DFT results

crystal	space group	system	functional	result
SrCaPt₃Zn	R3m, rhombohedral	-	BEEF-vdW	lowest ω_opt(Γ) (< 0 if imaginary) 66.08 1/cm
LaIrH6	R-3m	+2.4% biaxial strain in the (11-20) plane	r2SCAN+D3(BJ)	lowest ω_opt(Γ) (< 0 if imaginary) 64.88 1/cm; mean high-frequency relative permittivity 6.092; n∞ (orientational average) 2.468
SrCaZnS₃	C2/c, monoclinic	-	r²SCAN	lowest ω_opt(Γ) (< 0 if imaginary) -159.1 1/cm; mean high-frequency relative permittivity 5.257; n∞ (orientational average) 2.293
GaB4As4Sb	Imm2	-	r²SCAN	lowest ω_opt(Γ) (< 0 if imaginary) 83.28 1/cm
HfTi₂	P6/mmm, hexagonal	fixed HfZr₂ cell	vdW-DF3-opt2	lowest ω_opt(Γ) (< 0 if imaginary) 69.41 1/cm
InAlPAs	Pmm2, orthorhombic	uniaxial ε_[001] = +1.5%, ε⊥ = 0	PBEsol	lowest ω_opt(Γ) (< 0 if imaginary) 46.72 1/cm
delta-tungsten monocarbide	-	+0.8% [0001] uniaxial strain	r²SCAN	lowest ω_opt(Γ) (< 0 if imaginary) 552.7 1/cm
Rb₃NbSe₄	I4̄3m, cubic	-	r²SCAN	lowest ω_opt(Γ) (< 0 if imaginary) 37.66 1/cm
CsRbLi₄BiSb	Pmm2, orthorhombic	-	HSE06	lowest ω_opt(Γ) (< 0 if imaginary) 36.28 1/cm
CuGaAl	F-43m	-	HSE06	lowest ω_opt(Γ) (< 0 if imaginary) 184.8 1/cm
Cd₈S₆SeTe	R3m, rhombohedral	uniaxial ε_[0001] = +2%, ε⊥ = 0	PBEsol	lowest ω_opt(Γ) (< 0 if imaginary) 17.75 1/cm
Li₂MgHgAs₂	P4̄m2, tetragonal	-	PBEsol	lowest ω_opt(Γ) (< 0 if imaginary) 61.23 1/cm
2H-tungsten(IV) selenide	P6₃/mmc, hexagonal	(0001)-plane biaxial strain: +2.25%	GFN1-xTB (tight binding)	lowest ω_opt(Γ) (< 0 if imaginary) 21.21 1/cm
inverse Heusler Co₂NiGa	-	-	r²SCAN	lowest ω_opt(Γ) (< 0 if imaginary) 184.9 1/cm
VRu₂Zn	Fm3̄m, cubic	at 10 GPa	PBEsol	lowest ω_opt(Γ) (< 0 if imaginary) 174.9 1/cm
MgCd2ZnS4	R3m	-	r²SCAN	lowest ω_opt(Γ) (< 0 if imaginary) 34.29 1/cm
cubic double perovskite strontium aluminum tantalate	-	-	HSE06	lowest ω_opt(Γ) (< 0 if imaginary) 44.20 1/cm
HfSnS₂Se₂	Cm, monoclinic	-	r2SCAN+D3(BJ)	lowest ω_opt(Γ) (< 0 if imaginary) 51.14 1/cm
In₃AlSb₂As₂	R3m, rhombohedral	(0001)-plane biaxial strain: +1.2%	PBEsol	lowest ω_opt(Γ) (< 0 if imaginary) 28.36 1/cm
LaRhPoO₆	P312, trigonal	-	PET-MAD-S 1.6 (machine-learned potential)	lowest ω_opt(Γ) (< 0 if imaginary) 104.8 1/cm
SrMgAu₂Ga₂	P3̄m1, trigonal	-	HSE06	lowest ω_opt(Γ) (< 0 if imaginary) 50.86 1/cm
Al₃PAs₂	P6₃mc, hexagonal	-3% [11̄00] uniaxial strain	r²SCAN	lowest ω_opt(Γ) (< 0 if imaginary) 47.15 1/cm; κl,avg (300 K) 53.84 W/mK; lattice contribution to the thermal conductivity normal to the c axis at 300 K 61.15 W/mK; c-axis lattice thermal conductivity at 300 K 39.22 W/mK; average lattice thermal conductivity of the isotopically pure crystal at 300 K 53.84 W/mK
HfTi₂N₂	Immm, orthorhombic	at 2.5 GPa	PBEsol	lowest ω_opt(Γ) (< 0 if imaginary) 160.5 1/cm
TaMoCo₂	Cmmm, orthorhombic	-	vdW-DF2	lowest ω_opt(Γ) (< 0 if imaginary) 50.49 1/cm
InGaPoSe₂	Cc, monoclinic	-	r²SCAN	lowest ω_opt(Γ) (< 0 if imaginary) 32.31 1/cm
InGaTe₂	P3m1, trigonal	-	PET-OMat-S+D3(BJ) (machine-learned potential)	lowest ω_opt(Γ) (< 0 if imaginary) 19.84 1/cm
PtNiTe₄	P2/m, monoclinic	-	vdW-DF-C09	lowest ω_opt(Γ) (< 0 if imaginary) 77.95 1/cm
La₂AuCuGe₂	P6̄m2, hexagonal	-	PET-OMat-S (machine-learned potential)	lowest ω_opt(Γ) (< 0 if imaginary) -65.89 1/cm
Mo₃GaC₂	P6₃/mmc, hexagonal	-	PBEsol	lowest ω_opt(Γ) (< 0 if imaginary) 54.16 1/cm
InBiSe₄	P2/c, monoclinic	-	HSE06	lowest ω_opt(Γ) (< 0 if imaginary) -29.22 1/cm
TaVS₅	P1̄, triclinic	-	r²SCAN	lowest ω_opt(Γ) (< 0 if imaginary) 69.81 1/cm
Al3BN2P2	P-4m2	+0.8% biaxial strain in the (001) plane	r²SCAN	lowest ω_opt(Γ) (< 0 if imaginary) 186.6 1/cm